{"compound": "L10 PtCo", "space_group": "P4/mmm", "method": "GGA-PBEsol", "remark": "without LO-TO splitting", "highest phonon wavenumber at q = 0 (without LO–TO splitting) [cm^-1]": 224}
{"compound": "Hf2MnCo3", "space_group": "R-3m", "method": "GGA-PBEsol", "remark": "without LO-TO splitting", "highest phonon wavenumber at q = 0 (without LO–TO splitting) [cm^-1]": 332}
{"compound": "TaIrCoZn", "space_group": "F-43m", "method": "GGA-PBEsol", "remark": "without LO-TO splitting", "highest phonon wavenumber at q = 0 (without LO–TO splitting) [cm^-1]": 207}
{"compound": "TcRb3H6", "space_group": "Fm-3m", "method": "AM05", "remark": "without LO-TO splitting", "highest phonon wavenumber at q = 0 (without LO–TO splitting) [cm^-1]": 1778}
{"compound": "Pd4Cu3Ag2", "space_group": "Immm", "method": "PET-MAD-S 1.6 (machine-learned potential)", "remark": "without LO-TO splitting", "highest phonon wavenumber at q = 0 (without LO–TO splitting) [cm^-1]": 197}
{"compound": "Mo4Bi3LuN12", "space_group": "C2", "method": "PET-OMAD-S (machine-learned potential)", "remark": "without LO-TO splitting", "highest phonon wavenumber at q = 0 (without LO–TO splitting) [cm^-1]": 974}
{"compound": "Ga2Ti2Fe", "space_group": "P4/mbm", "method": "SevenNet-0 (machine-learned potential)", "remark": "without LO-TO splitting", "highest phonon wavenumber at q = 0 (without LO–TO splitting) [cm^-1]": 296}
{"compound": "Co4Cu3", "space_group": "I4/mmm", "method": "GGA-PBEsol", "remark": "without LO-TO splitting", "highest phonon wavenumber at q = 0 (without LO–TO splitting) [cm^-1]": 283}
{"compound": "NiSrSO6", "space_group": "P312", "method": "GGA-PBEsol", "remark": "without LO-TO splitting", "highest phonon wavenumber at q = 0 (without LO–TO splitting) [cm^-1]": 756}
{"compound": "Pd3Sb2", "space_group": "Ibam", "method": "GGA-PBEsol", "remark": "without LO-TO splitting", "highest phonon wavenumber at q = 0 (without LO–TO splitting) [cm^-1]": 282}
{"compound": "Co7Pd3", "space_group": "C2/m", "method": "EAM (force field)", "remark": "without LO-TO splitting", "highest phonon wavenumber at q = 0 (without LO–TO splitting) [cm^-1]": 273}
{"compound": "Zn2LaSrSi2", "space_group": "P-3m1", "method": "BLYP", "remark": "without LO-TO splitting", "highest phonon wavenumber at q = 0 (without LO–TO splitting) [cm^-1]": 300}